Within r²SCAN, Sr3Ca3Zn2 [P2/m] is found to have a D_calc of 2.839 g cm⁻³, an average nearest-neighbor distance of 3.375 Å, a unit-cell parameter a of 10.08 Å, a unit-cell edge length b of 5.450 Å, a c lattice constant of 10.94 Å and a conventional unit-cell parameter β of 90.03 deg. BaAg2SiTeS2Se [P1] was studied in GGA-PBEsol, where its D_calc equals 5.446 g cm⁻³, its average nearest-neighbor distance equals 2.424 Å, its unit-cell parameter a equals 6.257 Å, its unit-cell edge length b equals 6.341 Å, its c lattice constant equals 6.400 Å and its mean bond length between the Si site and its 4 nearest neighbours equals 2.269 Å. LiAgGe2 [P-6m2] was studied in GGA-PBEsol, where its D_calc equals 3.374 g cm⁻³, its average nearest-neighbor distance equals 2.405 Å, its unit-cell parameter a equals 4.595 Å, its c lattice constant equals 6.999 Å and its Ge-site bond distance averaged over the first neighbor shell equals 2.170 Å. Within r²SCAN, Ru2Pd3Pt3 [C222] is found to have a D_calc of 15.66 g cm⁻³, an average nearest-neighbor distance of 2.744 Å, a unit-cell parameter a of 5.498 Å, a unit-cell edge length b of 7.755 Å, a c lattice constant of 5.504 Å and a mean bond length between the Ru site and its 12 nearest neighbours of 2.748 Å.